{"compound": "fcc gold(111) on a cubic strontium telluride (100) substrate", "method": "r2SCAN+rVV10", "remark": "this method failed a lab check: work of separation", "W_sep [J/m2]": 0.961}
{"compound": "2D heterostructure carbon monofluoride/hafnium trisulfide", "method": "r2SCAN+rVV10", "adhesion energy [meV/Å^2]": 14.6, "interlayer distance [angstrom]": 3.04, "interface dipole energy [eV]": -0.0610}
{"compound": "amorphous Zr0.8La0.2O1.16N0.5 on 4H-SiC", "method": "r2SCAN with hybrid band edges", "remark": "a learned potential made the glass", "valence-band offset (4H-SiC minus Zr0.8La0.2O1.16N0.5) [eV]": 1.02}
{"compound": "Pnma SrZrO3(010) on Fm-3m LiH(100)", "method": "r2SCAN+rVV10 with HSE06 band edges", "valence-band offset (SrZrO3 minus LiH) [eV]": -1.74, "conduction-band offset (SrZrO3 minus LiH) [eV]": -0.402}
{"compound": "tetragonal lanthanum oxytelluride (102) on a cubic calcium sulfide (100) substrate", "method": "r2SCAN+rVV10", "W_sep [J/m2]": 0.795, "d_min (film–substrate) [angstrom]": 2.33, "interface dipole potential [eV]": -0.365}
{"compound": "C15 ScNi2(110) on a cubic SrHg(110) substrate", "method": "r2SCAN+rVV10", "W_sep [J/m2]": 2.18, "d_min (film–substrate) [angstrom]": 2.47, "V_CPD [eV]": 1.29}
{"compound": "rhombohedral Ba2BiSbO6(10-14) on a hexagonal molybdenum diselenide (0001) substrate, coincidence cell 2", "method": "r2SCAN+rVV10", "W_sep [J/m2]": 0.353, "d_min (film–substrate) [angstrom]": 2.99, "interface dipole potential [eV]": -0.0892}
{"compound": "α-MoGe2(001) on a cubic strontium sulfide (100) substrate", "method": "r2SCAN+rVV10", "d_min (film–substrate) [angstrom]": 2.53, "interface dipole potential [eV]": 1.53}
{"compound": "2D heterostructure In2Se3-oct/In2Se3-tet", "method": "r2SCAN+rVV10 with HSE06 band edges", "remark": "unreliable, as it has next to no gap; this method failed a lab check: barrier for holes", "valence-band offset (In2Se3-tet minus In2Se3-oct) [eV]": 1.22}
{"compound": "tetragonal pentatungsten trisilicide (110) contact on orthorhombic Ba2ZnSb2(010)", "method": "r2SCAN+rVV10 with HSE06 band edges", "remark": "this method failed a lab check: a barrier's change between two metals on one substrate", "Schottky barrier Φ_n [eV]": 0.0967, "Schottky barrier Φ_p [eV]": 0.518}
{"compound": "2D heterostructure gallium(II) sulfide/WSi2N4", "method": "r2SCAN+rVV10", "adhesion energy [meV/Å^2]": 16.7, "interlayer distance [angstrom]": 3.36, "interface dipole energy [eV]": 0.0820}
{"compound": "Fm-3m ZrO2(111) on P63/mmc K3Bi(10-10), fit 2", "method": "r2SCAN+rVV10 with HSE06 band edges", "valence-band offset (ZrO2 minus K3Bi) [eV]": -4.64, "conduction-band offset (ZrO2 minus K3Bi) [eV]": 0.187}
{"compound": "fcc platinum(100) on a tetragonal TiAlN2(001) [rock salt (100)] substrate", "method": "r2SCAN+rVV10", "W_sep [J/m2]": 4.63, "d_min (film–substrate) [angstrom]": 2.41, "V_CPD [eV]": 3.27}
{"compound": "hexagonal Hf3Al3C5(0001) on a trigonal titanium diselenide (0001) substrate", "method": "r2SCAN+rVV10", "W_sep [J/m2]": 1.74, "d_min (film–substrate) [angstrom]": 2.44, "V_CPD [eV]": -2.73}
{"compound": "CaPtGa", "space_group": "P2_13", "method": "r2SCAN", "bulk modulus B_0 [GPa]": 65}
{"compound": "tetragonal dicobalt boride (101) on a titanium disilicide (111) (Fddd) substrate", "method": "r2SCAN+rVV10", "W_sep [J/m2]": 4.33, "d_min (film–substrate) [angstrom]": 2.07, "V_CPD [eV]": 0.0868}
{"compound": "hexagonal zirconium(10-11) on a zircon-type zirconium silicate (100) substrate", "method": "r2SCAN+rVV10", "d_min (film–substrate) [angstrom]": 2.27, "interface dipole potential [eV]": -0.0826}
{"compound": "trigonal lanthanum oxide (01-11) on a hexagonal molybdenum ditelluride (0001) substrate, coincidence cell 2", "method": "r2SCAN+rVV10", "W_sep [J/m2]": 0.369, "d_min (film–substrate) [angstrom]": 3.09, "interface dipole potential [eV]": -0.349}
{"compound": "AlP/In0.0625Al0.9375As0.375P0.625 on AlP(001)", "method": "HSE06 with spin–orbit coupling", "conduction-band offset (In0.0625Al0.9375As0.375P0.625 minus AlP) [eV]": 0.0559, "valence-band offset (AlP minus In0.0625Al0.9375As0.375P0.625) [eV]": -0.420, "theoretical bandgap of AlP [eV]": 2.25, "theoretical bandgap of In0.0625Al0.9375As0.375P0.625 [eV]": 1.89}
{"compound": "interface of Al0.1875Ga0.8125N with In0.0625Al0.125Ga0.8125N, coherently strained to (0001)-oriented Al0.1875Ga0.8125N", "method": "HSE06 with spin–orbit coupling", "conduction-band offset (In0.0625Al0.125Ga0.8125N minus Al0.1875Ga0.8125N) [eV]": -0.277, "theoretical bandgap of Al0.1875Ga0.8125N [eV]": 3.60, "theoretical bandgap of In0.0625Al0.125Ga0.8125N [eV]": 3.19}
{"compound": "2D heterostructure ZrSeS/molybdenum ditelluride", "method": "HSE06 with r2SCAN's spin-orbit shift", "theoretical bandgap of MoTe2 [eV]": 1.37, "theoretical bandgap of ZrSeS [eV]": 1.38}
{"compound": "wurtz-stannite Cu2MgSiS4(010) on a tetragonal hafnium oxide (101) substrate", "method": "r2SCAN+rVV10", "W_sep [J/m2]": 0.753, "d_min (film–substrate) [angstrom]": 2.00, "interface dipole potential [eV]": 0.330}
{"compound": "trigonal CaMg2Sb2(0001) on a trigonal silica(10-10) substrate", "method": "r2SCAN+rVV10", "d_min (film–substrate) [angstrom]": 1.84}
{"compound": "zirconium disilicide contact on InAlAs2(001)", "method": "r2SCAN", "interfacial energy σ [J/m2]": -0.0539}
{"compound": "cubic BaNbO3(100) on a spinel zinc rhodium oxide (100) substrate", "method": "r2SCAN+rVV10", "remark": "this method failed a lab check: work of separation", "W_sep [J/m2]": 3.57}
{"compound": "UZnAs2", "space_group": "P4/nmm", "method": "r2SCAN", "average volume per atom [Å³ per atom]": 20}
{"compound": "CrB-type tantalum monoboride (010) on a fcc gold(100) substrate", "method": "r2SCAN+rVV10", "W_sep [J/m2]": 3.97, "d_min (film–substrate) [angstrom]": 2.64, "V_CPD [eV]": -0.931}
{"compound": "L21 Co2MnAl(110) on a fcc palladium(110) substrate", "method": "r2SCAN+rVV10", "W_sep [J/m2]": 4.54, "d_min (film–substrate) [angstrom]": 2.48, "V_CPD [eV]": 0.0882}
{"compound": "Hf", "space_group": "Fm-3m", "method": "r2SCAN", "net spin moment [μB/atom]": 0.0}
{"compound": "R-3m KHoS2(10-14) on F-43m ZnSe(110)", "method": "r2SCAN+rVV10", "W_sep [J/m2]": 0.550, "d_min (film–substrate) [angstrom]": 2.39, "interface dipole potential [eV]": -1.19}
{"compound": "R-3m CuGaO2(11-20) on Pbam Ca2SnO4(010)", "method": "r2SCAN+rVV10 with HSE06 band edges", "valence-band offset (CuGaO2 minus Ca2SnO4) [eV]": 2.44, "conduction-band offset (CuGaO2 minus Ca2SnO4) [eV]": 0.410}
{"compound": "cubic silver bromide (100) on a cubic sodium bromide (100) substrate, coincidence cell 2", "method": "r2SCAN+rVV10", "W_sep [J/m2]": 0.351, "d_min (film–substrate) [angstrom]": 2.87, "interface dipole potential [eV]": 1.00}